GGA-PBEsol gives Sr2CaMoO6 [Fm-3m] a formation energy of -2.72 eV per atom.

AM05 gives PbZnSSe [P3m1] (remark: doubtful: it includes the strain energy of another functional's geometry) a formation energy of -0.46 eV per atom.

PET-MAD-S 1.6 (machine-learned potential) predicts that ZnSiCl$_{6}$ [P-3] has a formation energy of -1.17 eV per atom.

r²SCAN gives ZrHfO$_{4}$ (zirconium hafnium oxide) [P4/mmm] a formation energy of -3.71 eV per atom.

SCAN predicts that Mo$_{6}$AlGa intermetallic [Pm-3] (remark: doubtful: it includes the strain energy of another functional's geometry) has a formation energy of -0.22 eV per atom.

r²SCAN predicts that In$_{2}$SeS [R3m] (remark: doubtful: it includes the strain energy of another functional's geometry) has a formation energy of -0.68 eV per atom.

GGA-PBE gives MgCu$_{2}$S$_{2}$ (magnesium copper sulfide) [P-4m2] a formation energy of -0.57 eV per atom.

DFT-LDA gives Hf$_{3}$ZrS$_{5}$Se$_{3}$ [Pm] a formation energy of -1.69 eV per atom.

rSCAN gives Mg$_{3}$Bi intermetallic [Pm-3m] a formation energy of -0.11 eV per atom.

r²SCAN predicts that Ba3Sn2TiO9 [P4/mmm] has a formation energy of -2.81 eV per atom.

r²SCAN gives Sr$_{3}$ZrMoO$_{7}$ (strontium zirconium molybdenum oxide) [I4mm] (remark: doubtful: it includes the strain energy of another functional's geometry) a formation energy of -3.10 eV per atom.

MACE-MPA-0 (machine-learned potential) predicts that CoAuSn$_{4}$ intermetallic [C2/m] (remark: doubtful: it includes the strain energy of another functional's geometry) has a formation energy of 0.05 eV per atom.

GGA-PBE gives cubic ErFe4Sb12 [Im-3] a formation energy of -0.15 eV per atom.

revPBE predicts that Na$_{6}$AsBi [P-6m2] (remark: doubtful: it includes the strain energy of another functional's geometry) has a formation energy of -0.38 eV per atom.

GGA-PBEsol predicts that nickel(II) stannate [R3c] has a formation energy of -1.32 eV per atom.

GGA-PBE gives NaLi$_{3}$H$_{4}$ (sodium lithium hydride) [Pmmm] a formation energy of -0.32 eV per atom.

DFT-LDA gives YGaN$_{2}$ (yttrium gallium nitride) [I4$_{1}$/amd] a formation energy of -1.16 eV per atom.

r²SCAN predicts that AgFeMnO$_{4}$ (silver iron manganese oxide) [Imma] (remark: not the ground state; doubtful: it includes the strain energy of another functional's geometry) has a formation energy of -1.42 eV per atom.

r²SCAN predicts that BaPbSn2O6 [Pmm2] (remark: doubtful: it includes the strain energy of another functional's geometry) has a formation energy of -2.03 eV per atom.

GGA-PBE gives GaAlPSb [Pmm2] a formation energy of -0.28 eV per atom.

LAK gives TaVSe$_{5}$ (tantalum vanadium selenide) [Pm] (remark: doubtful: it includes the strain energy of another functional's geometry) a formation energy of -0.45 eV per atom.

vdW-DF-cx predicts that GaAlNAs [P3m1] has a formation energy of -0.35 eV per atom.

PET-MAD-S 1.6 (machine-learned potential) gives WMo intermetallic [Imma] (initial symmetry C2/m) a formation energy of -0.01 eV per atom.

DFT-LDA predicts that TiTa$_{2}$NbO$_{8}$ (titanium tantalum niobium oxide) [Cmmm] (remark: doubtful: it includes the strain energy of another functional's geometry) has a formation energy of -3.15 eV per atom.